First-principles data

Crystal  Space group  System  Theory  Remark  Result
Ta₂TiSi₃C₆  #156  shear strain of +2.4% between the [0001] and [112̄0] directions  MACE-MPA-0 (machine-learned potential)  -  wavenumber of the lowest-lying optical phonon at the Brillouin zone centre (negative if imaginary) 47.68 cm⁻¹
Ba-Cd compound BaCd₂  #227  -  SevenNet-0 (machine-learned potential)  -  wavenumber of the lowest-lying optical phonon at the Brillouin zone centre (negative if imaginary) 44.55 cm⁻¹
ordered InP₀.₅As₀.₅  #156  -  DFT-r2SCAN  -  wavenumber of the lowest-lying optical phonon at the Brillouin zone centre (negative if imaginary) 38.42 cm⁻¹
AsP  #164  at 4 GPa  HSE06+D3(BJ)  -  wavenumber of the lowest-lying optical phonon at the Brillouin zone centre (negative if imaginary) 73.28 cm⁻¹
Mg2Sc6CO  Fm-3m  -  DFT-HSE06  -  wavenumber of the lowest-lying optical phonon at the Brillouin zone centre (negative if imaginary) 72.36 cm⁻¹
Zr2CoAl8  P4/mmm  -  EAM (force field)  doubtful: it relaxed to a cell whose proportions differ from the given one's by over 8%  wavenumber of the lowest-lying optical phonon at the Brillouin zone centre (negative if imaginary) 46.10 cm⁻¹
Ni-Cu-Al compound Ni₂CuAl₃  #65  at 20 GPa  PET-OMat-S (machine-learned potential)  -  wavenumber of the lowest-lying optical phonon at the Brillouin zone centre (negative if imaginary) 97.29 cm⁻¹
1T-NbTe₂  -  -  BEEF-vdW  -  wavenumber of the lowest-lying optical phonon at the Brillouin zone centre (negative if imaginary) 102.8 cm⁻¹
Li3Tl  Fm-3m  +0.5% biaxial strain in the (111) plane  PET-OMAD-S (machine-learned potential)  -  wavenumber of the lowest-lying optical phonon at the Brillouin zone centre (negative if imaginary) 181.2 cm⁻¹
gold boride AuB  #139  lattice fixed to that of PtB  SevenNet-l3i5 (machine-learned potential)  -  wavenumber of the lowest-lying optical phonon at the Brillouin zone centre (negative if imaginary) 66.71 cm⁻¹
CaIn2S3O  Cm  -  DFT-PBEsol  -  wavenumber of the lowest-lying optical phonon at the Brillouin zone centre (negative if imaginary) 76.90 cm⁻¹; ⟨ε_∞⟩ 5.952; mean long-wavelength refractive index 2.440
CuInAu2Sn2  R3m  -  DFT-PBEsol  -  wavenumber of the lowest-lying optical phonon at the Brillouin zone centre (negative if imaginary) 16.30 cm⁻¹
NaAgCdGeSe₄  #82  -  DFT-HSE06  -  wavenumber of the lowest-lying optical phonon at the Brillouin zone centre (negative if imaginary) 33.59 cm⁻¹
sodium chromium hydride Na₃CrH₆  #148  -  DFT-HSE06  -  wavenumber of the lowest-lying optical phonon at the Brillouin zone centre (negative if imaginary) 85.01 cm⁻¹
Cu3AgCl4  I-42m  +0.8% biaxial strain in the (001) plane  DFT-r2SCAN  -  wavenumber of the lowest-lying optical phonon at the Brillouin zone centre (negative if imaginary) 16.05 cm⁻¹
sodium copper carbide NaCuC₂  #123  -  DFT-r2SCAN  -  wavenumber of the lowest-lying optical phonon at the Brillouin zone centre (negative if imaginary) 98.69 cm⁻¹